First-principles data

Formula & Case & Method & Remark & Cu 2p3/2 binding energy (referenced to the Fermi level, calibrated to one measured line) [eV] & E_B(Cu 2p3/2) − E_B(substrate Cu 2p3/2) [eV] \\
\hline
pristine Cu(111) & surface Cu atom (bonded to 9 Cu, and to Cl of the adsorbate; level with the adsorbate-free surface's top heavy atom; one of 8 alike) beside reacted CCl4 (split into CCl2 (on Cu) and 2 × Cl (on Cu)), adsorption density 1.14 nm⁻² & RPBE ΔSCF on r2SCAN+rVV10 geometries & its lab check passed, but had no case like this; other products may be lower & 932.61 & -0.20 \\